First-principles data

Formula; Symmetry; Case; Method; Calculated band gap [eV]
Pt2Rh4Sc2B (101) surface; I4/mmm, tetragonal; 4.6 Å thin film; r²SCAN; 0.00
Fe3AlInSi3; P-1; -; HSE06; 0.87